DFT results

Bi solute at the Σ9(114)[1-10] STGB in bcc Mo, lowest-energy site, one solute atom per 0.84 nm² by r²SCAN -> nearest Mo neighbour distance from the Bi solute 2.80 angstrom, Bader charge of the Bi solute -0.15 e, Voronoi polyhedral volume of the Bi solute atom 20.7 Å³